(CH₃)₂NNH₂(a) → CH₃N(CH₂)NH₂(a) + H(a) on the Mo(110) surface with a preadsorbed chlorine density of 8.0 atoms/nm², lateral cell area: 1.12 nm²; harmonic transition-state theory on rev-vdW-DF2 (remark: this method missed its lab check on clean surfaces' barriers; the layer rearranges into a higher form than its reference, and a lower one may exist; the barrier may be too high, as the path starts above the reactants' lowest state; may be too fast, as any rise to the separated fragments isn't counted); log10 of the forward rate constant in s⁻¹ (200 °C) 2.0; log10 of the forward rate constant in s⁻¹ (300 °C) 3.6; log10 of the forward rate constant in s⁻¹ (400 °C) 4.8
N1 V1 in P-6m2, Be diffusion via vacancies, substituting for V, as a complex with a vacant V site; r²SCAN (remark: a structure wasn't relaxed in its final electronic state); Bader charge of Be (in the lowest state) 1.72 e; magnetic moment of Be (in the lowest state) 0.04 μB; relaxation volume (in the lowest state) -0.9 Å³; shortest Be-N distance (in the lowest state) 1.64 Å
Hf1 O2, oxygen recoil atom, baddeleyite, monoclinic angle β = 99°, a < b < c, 3 Hf nearest neighbours, 192-atom box at 0 K, PKA kicked along [1 -0.98 0.34], 17° off the direction to a bonded neighbour, path passing 0.6 Å from the Hf atom 2.0 Å in front; r2SCAN molecular dynamics (remark: this method missed its lab check in oxides; the pseudopotentials are a few % off in the closest collision); threshold displacement energy (for any lasting damage) 41.0 eV; threshold displacement energy (for a Frenkel pair, not necessarily of the struck atom) 41.0 eV
ML NbOF₂ (structure type: NbOI₂), coherent switching, fixed cell; r²SCAN (remark: not checked against measurements); switching barrier 6.38 meV per 8-atom cell
the reaction Ru(acac)3(g) + 11/6 Al(CH3)3(g) → Ru(s) + 11/6 Al(acac)(CH3)2(g) + 2/3 CH3CHO(g) + 11/4 C2H4(g) + 5/6 CO2(g), acac: acetylacetonate; ωB97M(2) with measured sublimation enthalpies (remark: the same calculation in ωB97M-V missed its lab check); reaction enthalpy at 298 K -2.66 eV
amorphous InGaZnO₄ bearing 6.9 OH groups per square nanometer, O atom (in F4HMoO; bonded to H and Mo, and to Ga of the surface) of the adsorbed product of the step O-MoF5* + H2O → O-MoF4(OH)* + HF (earlier: MoF6 binds at O-H and loses F as HF), at a coverage of 0.86/nm²; r2SCAN+rVV10 (remark: one small patch, and a learned potential made the glass; the surface is metastable, as it has a lower form; the product may have lower forms); bond length O-H 0.96 Å; bond length O-Mo 2.11 Å; bond length O-Ga (to the surface) 1.92 Å; height above the adsorbate-free surface's top heavy atom 0.5 Å
clean (111) surface of iridium, surface Ir atom (bonded to 9 Ir, and to Cl and Mo of the adsorbate; 0.1 Å above the adsorbate-free surface's top heavy atom) beside the adsorbed product of the step MoCl4* → MoCl3* + Cl* (earlier: MoCl5 dissociates at its bond to Cl), at a coverage of 0.98/nm²; r2SCAN ΔSCF on r2SCAN+rVV10 geometries (remark: its lab check passed, but had no case like this; the product may have lower forms); core-level Ir 4f7/2 binding energy (from the Fermi level, calibrated to one measured line) 60.60 eV; core-level Ir 4f7/2 binding-energy shift (relative to the substrate's own line) -0.21 eV; initial-state part of the Ir 4f7/2 shift (relative to the substrate's own line) -0.24 eV; final-state (screening) part of the Ir 4f7/2 shift (relative to the substrate's own line) 0.03 eV
aqueous-phase H₂O₂ oxidation of the Si(SiH₃)F₂-SiH₃ cluster model of Si at its Si-Si bond, no further explicit waters, etchant at 1 mol/L, one-step oxidation; ωB97M-V/C-PCM//B3LYP-D4 (remark: this method missed its lab check); Gibbs energy of the reactant complex relative to the separated reactants (25 °C) 24.5 kJ/mol; Gibbs energy of the product complex relative to the separated reactants (25 °C) -541.3 kJ/mol
a-InGaZnO (In:Ga:Zn = 2:1:3), O atom (neighbours Zn at 2.00 Å (which has 4 O), In at 2.07 Å (4 O), Zn at 2.13 Å (4 O), In at 2.20 Å (4 O); 3.01 Å from the defect) at an O vacancy holding two H (charge 0; as two H on metals; the missing O was bonded to 4 In; nearest metals In at 2.2 Å, In at 2.3 Å, In at 2.4 Å, In at 2.8 Å and Zn at 3.0 Å); r²SCAN (remark: not checked against measurements; a learned potential made the glass; with the core hole its sign may differ); initial-state O 1s binding-energy shift (relative to its element's mean in the defect-free film) 0.25 eV; initial-state O 1s binding-energy shift (relative to the same atom without the defect) 0.46 eV
Ga on Si's site near the interface of Si3N4 on the polar faces of GaN, 1.7 Å into the amorphous Si3N4 from interface 1, the Ga face, (0001), of GaN against Si3N4, at a site bonded to 4 N; TASK (remark: one site in one model; one charge is only metastable; the glass itself may hold the carrier; involves a charge at which the stack's own anions bond to each other; the same calculation in HSE06 missed its lab check); transition level above valence band of GaN (+1/0) -0.58 eV
gallium-doped ZrO₂ in the polar Pca2_1 phase, Ga on 6.25% of cation sites with compensating V_O on 1.56% of O sites, polar-phase (001) in-plane lattice, ε∥ = +1%, this phase in its lowest-energy epitaxial orientation, single quasirandom Zr₃₀Ga₂O₆₃ supercell; r2SCAN+rVV10 (remark: not checked against measurements); energy relative to the polar Pca21 film -4.3 meV per formula unit
gaseous SO2I2, name: diiododioxosulfur; binary-encounter-Bethe (BEB) theory on Hartree-Fock orbitals with an ωB97M-V threshold (remark: this method missed its lab check); peak total electron-impact ionization cross section 13.9 Å²